Calculated properties

S migration in bulk Rh | RPBE (remark: the same calculation in r2SCAN missed its lab check) | vacancy-mediated migration barrier of substitutional S on Rh sites, as an S–vacancy pair: 0.96 eV | migration barrier of the S interstitial or interstitialcy: 1.74 eV